First-principles data

With ωB97M-V/C-PCM//B3LYP-D4, we obtain for HF-assisted hydrolysis of the Si–N bond in the silicon nitride cluster model Si(NH2)3-N(SiH3)2 in aqueous solution (plus 3 explicit H2O, etchant conc. 1 M, proceeding associatively) (remark: this method missed its lab check; the change with temperature is unreliable; probably overstates the barrier, as another protonated group would leave first; ωB97M-V's Si-N barriers are far below those from measured etch rates) a log10 of the Eyring rate constant per bond (s⁻¹) at 80 °C and 1 M etchant of -1.4. With ωB97M-V/C-PCM//B3LYP-D4, we obtain for the GeH(GeH3)(OH)-H + HO2⁻ reaction (aqueous Ge–H oxidation, Ge cluster model) (multistep oxidation in 1 M etchant with 3 extra explicit solvent waters) (remark: this method missed its lab check; probably too high, as this functional overestimates saddles with a long O-O bond) a ΔG(isolated reactants → TS2) at 25 °C (H-O forms while Ge-H and O-O break in TS2) of 109.1 kJ/mol. Calculations on the gas-phase reaction Ga(Me-amd) → Ga + Me-amd (Me-amd: N,N'-dimethylacetamidinato) with a collision-limit estimate on ωB97M(2)//PBE0-D3(BJ) (remark: not checked against measurements) yield a log10 k∞ (s⁻¹), upper bound, 200 °C of -23.5, a log10 k∞ (s⁻¹), upper bound, 300 °C of -16.6 and a log10 k∞ (s⁻¹), upper bound, 400 °C of -11.7. With RPBE//rev-vdW-DF2, we obtain for the NH3 adsorbate on Ir(111) (remark: the same calculation in rev-vdW-DF2 missed its lab check) a chemisorption or physisorption energy (negative if bound) of -0.74 eV. Calculations on one tungsten atom on an unsupported 1H-MoTe2 monolayer with a pair of tellurium vacancies stacked directly above one another in the two faces (at the first-order saddle point of the penetration path) with r2SCAN+rVV10 (remark: the top is a crossing of two electronic states) yield a distance from the sheet's mid-plane of 1.57 Å, a q_Bader(W) of 0.29 e, a Hirshfeld-partitioned spin magnetization on W of 0.63 μ_B, a net magnetic moment (spin) of 0 μ_B, a shortest tungsten–molybdenum distance of 2.36 Å and a shortest tungsten–tellurium distance of 2.70 Å. With r2SCAN+rVV10, we obtain for the reaction SiH2Cl2(g) → SiHCl2* + H* (dissociative adsorption) at the two atoms of one dimer (bare Ge and bare Ge) on otherwise chlorine-covered germanium (001)-(2×1) surface (2.56 nm² surface cell) a ZPE contribution to the surface reaction barrier Ea, referenced to the adsorbed reactant of -0.06 eV, a ZPE correction to the apparent activation barrier, measured from the separated reactants of -0.04 eV, a zero-point vibrational energy (ZPVE) correction to the adsorption energy of the reactant before it reacts of 0.02 eV and a zero-point correction to ΔE_rxn, from the separated reactants to the product of 0.02 eV. With r2SCAN on r2SCAN+rVV10 geometries, we obtain for a free-standing (110) slab of tetragonal (P42/nmc) ZrO2 with 6 cation layers (3.6 × 3.6 × 5.2 Å cell setting, +3% equibiaxial strain, adsorbate-free, no symmetry breaking allowed) (remark: not checked against measurements) an E_bulk(parent crystal, same strain) − E_bulk(monoclinic P21/c, unstrained) of 135.5 meV per cation. With rev-vdW-DF2//r2SCAN+rVV10, we obtain for the reaction W(CO)6 → W(CO)5* + CO* (dissociative adsorption) on clean Cu(111) (0.88 nm² surface cell) (remark: r2SCAN+rVV10 missed its lab check on barriers; a barrierless path may exist) an energy barrier measured from the adsorbed state of 0.03 eV, a ΔE‡ measured from the infinitely separated reactants of 0.12 eV, a reverse barrier of 1.28 eV and an energetic span δE, max(Ej − Ei) with state j after state i of 0.12 eV.